First-principles data

We ran rev-vdW-DF2 on a two-dimensional crystal of CGeInV (R3m, no. 160) (2L) and found that its theoretical band-gap energy is 0.00 eV.